Simulation summary

Ta2WV3C6 (C2/m), neutral Ta-on-V antisite (site 2 of 2), 24-atom cell
functional: HSE06
density of states within about 0.4 eV of the Fermi level: 0.309 states/eV per atom

tetragonal TiRuIrSn (I-4m2), Ir_Ru×, 32 atoms/cell
functional: r²SCAN
density of states within about 0.4 eV of the Fermi level: 0.326 states/eV per atom

tetragonal Au2In2BiSb (P-4m2), Sn_In (site 1 of 2), 12.5% Sn substitution
functional: r2SCAN+rVV10
density of states within about 0.4 eV of the Fermi level: 0.389 states/eV per atom

cubic LaAg5 (F-43m), V_Ag× (6-fold site), 24 atoms/cell
functional: r²SCAN
density of states within about 0.4 eV of the Fermi level: 0.485 states/eV per atom

tetragonal Zr5TaSi4 (P4/m), V_Si×, 30 atoms/cell
functional: PBEsol
density of states within about 0.4 eV of the Fermi level: 0.695 states/eV per atom

TaMo2S6, neutral Mo vacancy (site 1 of 2) in a sheet, 27-atom cell
functional: MS-PBEl
density of states within about 0.4 eV of the Fermi level: 0.460 states/eV per atom

tetragonal NbVNi12In2 (I4/mmm)
functional: PBEsol
density of states within about 0.4 eV of the Fermi level: 0.573 states/eV per atom
energy of mixing from VNi6In and NbNi6In in the P4/mmm structure: 3.339 meV/atom

monoclinic CoCuAl (P21/m)
functional: rMS-RPBEl
density of states within about 0.4 eV of the Fermi level: 0.511 states/eV per atom
spin polarisation near the Fermi level: -45.08 %
largest spin moment on one atom: 1.631 μB

cubic V6IrAu (Pm-3)
functional: MS0
density of states within about 0.4 eV of the Fermi level: 0.983 states/eV per atom

monoclinic YCo4Ni8 (C2/m)
functional: PBEsol
density of states within about 0.4 eV of the Fermi level: 1.410 states/eV per atom
spin polarisation near the Fermi level: -62.28 %
largest spin moment on one atom: 1.587 μB

triclinic Pd4Au2Ag (P1), V_Ag× (next to 2 Ag, 2 Au and 8 Pd), 28 atoms/cell
functional: r²SCAN
density of states within about 0.4 eV of the Fermi level: 1.050 states/eV per atom

tetragonal TaWMo5 (I4mm), Mo_Ta×, 35 atoms/cell
functional: SCAN+rVV10
density of states within about 0.4 eV of the Fermi level: 0.479 states/eV per atom

Ir3Ge (I4/mcm), Ru substituting for Ir (12-fold site), 16.7% Ru
functional: MS0
density of states within about 0.4 eV of the Fermi level: 0.742 states/eV per atom

orthorhombic MgSc3Au2 (Pmc21), V_Mg×, 24 atoms/cell
functional: r²SCAN
density of states within about 0.4 eV of the Fermi level: 0.740 states/eV per atom

Hf3AlN (Cmcm), Ca substituting for Hf (14-fold site), 16.7% Ca
functional: HSE06
density of states within about 0.4 eV of the Fermi level: 0.392 states/eV per atom

Fe8MnSi15 (I4mm)
functional: r²SCAN
density of states within about 0.4 eV of the Fermi level: 0.277 states/eV per atom
spin polarisation near the Fermi level: 22.64 %
largest spin moment on one atom: 3.575 μB

Ta2Pd (Fmmm)
functional: rev-vdW-DF2
density of states within about 0.4 eV of the Fermi level: 0.775 states/eV per atom

tetragonal Ti2AlSn (P4/mmm), C_i×, 32 atoms/cell
functional: PBEsol
density of states within about 0.4 eV of the Fermi level: 0.741 states/eV per atom

rhombohedral Zr2Ti4NbN7 (R-3m)
functional: r2SCAN+SOC
density of states within about 0.4 eV of the Fermi level: 0.394 states/eV per atom

trigonal Co2AlSi2 (P-3m1), Mo_Co, 8.33% Mo substitution
functional: optB88-vdW
density of states within about 0.4 eV of the Fermi level: 0.402 states/eV per atom

triclinic Hf2Zr2N3 (P-1), V_Zr×, 28 atoms/cell
functional: BEEF-vdW
density of states within about 0.4 eV of the Fermi level: 0.351 states/eV per atom

SnSi7 (P21/m), neutral Si vacancy (site 6 of 7), 32-atom cell
functional: HSE06
density of states within about 0.4 eV of the Fermi level: 0.116 states/eV per atom

W3Mo3Pt2 (P-4m2)
functional: PBEsol
density of states within about 0.4 eV of the Fermi level: 0.794 states/eV per atom

tetragonal MgPt4Zn2Ge (P4/mmm)
functional: SCAN+rVV10
density of states within about 0.4 eV of the Fermi level: 0.254 states/eV per atom